formula & symmetry & case & method & remark & result \\
\hline
lutetium(0001) & P6$_3$/mmc & 8.2 Å film & DFT (PBE) & - & DOS near E$_F$ (about ±0.2 eV) 2.336 states/eV per atom \\
Co-Ni-Cu compound CoNiCu$_2$ & Pmmm & (110) slab, 4.1 Å film & DFT (PBEsol) & - & DOS near E$_F$ (about ±0.2 eV) 1.162 states/eV per atom; spin polarisation in the vicinity of the Fermi level -65.22 %; highest spin magnetic moment among all atomic sites 1.768 μ_B \\
CoB & Pnma & (100) surface, 10.2 Å film & revPBE & doubtful & DOS near E$_F$ (about ±0.2 eV) 0.545 states/eV per atom \\
L10 PdPt & P4/mmm & (101) surface, 9.0 Å film & DFT-LDA & doubtful & DOS near E$_F$ (about ±0.2 eV) 1.976 states/eV per atom \\